We ran DFT-HSE06 on a Sr atom occupying an Ag lattice site (SrAg) in AgCuGa2Se4 (I-4) and found that its (+/0) charge transition level above the VBM is 1.30 eV and its donor ionization energy (+/0) is 0.01 eV.

When Gd on Mg's site in MgSnP2 (I-42d) is calculated with r2SCAN with HSE06 band edges (remark: further charges may be stable), the number of unpaired electrons outside 4f shells in charge state +1 is 0.00 and the number of unpaired electrons outside 4f shells in charge state 0 is 1.

We ran r2SCAN+rVV10 on a BiInS3(001) slab (P21/m) (top layer S, then Bi) and found that its directionally averaged tensile surface stress is 0.6 N/m.

We ran DFT-r2SCAN on a defect pair of a Ca atom occupying an Y lattice site and a Ge atom occupying an Y lattice site (CaY–GeY) in C-type O3Y2 and found that its metastable acceptor ionization energy (0/-) is 3.67 eV and its metastable (-/2-) charge transition level above the VBM is 2.75 eV.

When the (100) surface of CaCrOTe2 (C2/m) (ending in Ca over OTe) is calculated with DFT-r2SCAN, the surface relaxation Δz of the outer Ca atoms (relative to the slab center, outward positive) is -0.51 Å.

We ran DD-RSH-CAM on a N atom occupying an O lattice site (NO) in ordered LiTa0.25Nb0.75O3 (R3) (site 9b at 0.01 0.38 0.97) and found that its (3+/2+) charge transition level above the VBM is 2.83 eV and its (3+/2+) charge transition level below the CBM is 3.42 eV.

We ran DFT-HSE06 on the (0001) surface of Ba3Al3P5 (R-3c) (ending in 3 Ba over 3 P, from the bulk band edges) and found that its ionisation energy is 3.82 eV.

When an ordered HgSn0.5Si0.5P2(101) slab (I-4) (top layer a half-occupied layer of P, then Hg, from the bulk band edges) is calculated with DFT-r2SCAN, the electron affinity is 4.86 eV.

When the (151) surface of La3Sn7 (Cmmm) (ending in LaSn over 2 Sn, LaSn and 2 Sn) is calculated with DFT-r2SCAN, the surface relaxation Δz of the outer Sn atoms (relative to the slab center, outward positive) is -0.34 Å and the surface relaxation Δz of the outer La atoms (relative to the slab center, outward positive) is -0.21 Å.

We ran DFT-HSE06 on a defect pair of an Y atom occupying an Al lattice site and an Y atom occupying an Al lattice site (YAl–YAl) in alpha-Al2O3 (R-3c) and found that its spin magnetic moment in the +2 charge state is 2 Bohr magnetons, its spin magnetic moment in the +1 charge state is 1 Bohr magnetons, its spin magnetic moment in the 0 charge state is 0 Bohr magnetons and its spin magnetic moment in the -1 charge state is 1 Bohr magnetons.

When a rock-salt PbSe(100) slab (top layer PbSe, then PbSe) is calculated with r2SCAN+rVV10, the surface energy γ is 0.37 J m-2.

When P vacancy in Be2GeSiP4 (I-4) is calculated with DD-RSH-CAM, the (+/0) charge transition level above the VBM is 0.90 eV, the donor ionization energy (+/0) is 0.77 eV, the acceptor ionization energy (0/-) is 1.46 eV and the (0/-) charge transition level below the CBM is 0.21 eV.

When MnS4Ta (Pmn21) is calculated with r2SCAN+rVV10, the monolayer total magnetic moment is 2.93 μB per formula unit, the layer thickness d (between outermost atomic centres) is 3.16 Å, the monolayer strain on release from the crystal is 0.0 %, the interlayer spacing in the crystal is 5.86 Å and the d_min (interlayer, atom to atom) is 3.40 Å.

We ran r2SCAN with HSE06 band edges on In on Bi's site in AgBi2InS5 (Cmc21) (site 4a at 0 0.35 0.28, in the growth that favours it most) (remark: further charges may be stable) and found that its formation energy at the VBM for charge state 0 is 1.10 eV, its formation energy at the VBM for charge state -1 is 2.15 eV and its formation energy at the VBM for charge state -2 is 3.28 eV.

We ran DFT-r2SCAN on a Fe4HfTa(100) slab (F-43m) (top layer a half-occupied layer of Hf, then 2 Fe) and found that its surface relaxation Δz of the outer Hf atoms (relative to the slab center, outward positive) is -0.20 Å.

When interstitial H in Bi2O3 (P21/c) (in the growth that favours it most) is calculated with r2SCAN with HSE06 band edges, the formation energy at the VBM for charge state +1 is -1.25 eV and the formation energy at the VBM for charge state -1 is 3.67 eV.

When a CaO12Pd3Ti4(310) slab (Im-3) (top layer O, then 2 Ti (out of Pd2Ti2) and O, from the bulk band edges) is calculated with DFT-r2SCAN, the electron affinity is 4.52 eV.

When a dilute Te solute in Ti7VN8 (Fm-3m) is calculated with DFT-r2SCAN (remark: it replaces Ti), the solution enthalpy at the solid solubility limit is 7.12 eV and the volume difference relative to the pure host is 9.6 Å³ per solute atom.

When a N2O6Pd(001) slab (P21/c) (top layer O, then O, from the bulk band edges) is calculated with DFT-HSE06, the ionisation energy is 8.17 eV.

When a S atom occupying a N lattice site (SN) in CCdN2 (R-3m) (in equilibrium with the phases into which the crystal would decompose) is calculated with r2SCAN with HSE06 band edges, the E_form (E_F at midgap) is 3.36 eV.

We ran r2SCAN+rVV10 on a Bi4La3Pt3(100) slab (I-43d) (top layer La (out of LaPt), then 2 Bi) and found that its work function Φ is 3.62 eV.

When interstitial S in Mg3HgS4 (Pmn21) (in the growth that favours it most) is calculated with r2SCAN with HSE06 band edges (remark: further charges may be stable), the formation energy at the VBM for charge state +4 is -0.44 eV, the formation energy at the VBM for charge state +3 is -0.09 eV, the formation energy at the VBM for charge state +2 is -0.37 eV, the formation energy at the VBM for charge state +1 is 0.48 eV, the formation energy at the VBM for charge state 0 is 1.29 eV and the formation energy at the VBM for charge state -1 is 4.61 eV.

When a sigma-phase AlNb2(110) slab (top layer Nb6Al2, then 2 Al and, on the other side, top layer 2 Al, then Nb) is calculated with DFT-r2SCAN, the mean surface energy γ is 2.28 J m-2 and the mean direction-averaged surface stress (tensile positive) is 1.5 N/m.

When a zircon-type BiO4V(110) slab (top layer 2 O, then BiV, from the bulk band edges) is calculated with DFT-HSE06, the electron affinity is 4.60 eV.

We ran r2SCAN+rVV10 with HSE06 band edges on interstitial Rb (Rb_i) in PaRbS3 (Pm-3m) (in the growth that favours it most) (remark: further charges may be stable) and found that its E_form (E_F at midgap) is 1.43 eV.

We ran DFT-r2SCAN on a Mg2RhZn(001) slab (Cmcm) (top layer a half-occupied layer of Zn, then Mg2Rh) and found that its work function Φ is 3.71 eV.

When a B4MgO7(110) slab (Cmcm) (top layer BO, then 3 O, from the bulk band edges) is calculated with DFT-HSE06, the electron affinity is -1.06 eV.

When a Sr atom occupying an Ag lattice site (SrAg) in AgAsO5Sn (C2/c) (in equilibrium with the phases into which the crystal would decompose) is calculated with r2SCAN with HSE06 band edges, the formation energy at the VBM for charge state +1 is -0.61 eV and the formation energy at the VBM for charge state 0 is 1.64 eV.

We ran DD-RSH-CAM on antisite Se on the Cd sublattice (SeCd) in ordered CdSe0.5S0.5 (P-4m2) (remark: further charges may be stable) and found that its (2+/+) charge transition level above the VBM is 0.48 eV, its (2+/+) charge transition level below the CBM is 1.78 eV, its (+/0) charge transition level above the VBM is 0.79 eV and its donor ionization energy (+/0) is 1.47 eV.

When the (10-110) surface of hexagonal GeSb2Te4 (R-3m) (ending in Te over Sb) is calculated with r2SCAN+rVV10, the surface energy γ is 0.34 J m-2.

When Mn5(TeO3)4Cl2 (P21/c) is calculated with r2SCAN+U+rVV10, the nearest-neighbour bond length d(Te–O) is 1.86 Å, the nearest-neighbour bond length d(Mn–O) is 2.07 Å and the nearest-neighbour bond length d(Mn–Cl) is 2.48 Å.

When C hopping between interstitial positions in AlAs (neutral, unpaired electrons: 2) is calculated with DFT-HSE06 (remark: The search reached its limit of time before it had tried every likely hop, so a lower path is likelier than usual; If the spin changes on the way, to 0 unpaired electrons, the barrier in r2SCAN could be as low as 0.93 eV; If the spin changes on the way, to 0 unpaired electrons, the barrier in HSE06 could be as low as 0.80 eV), the ΔE_m for 3D migration is 1.53 eV.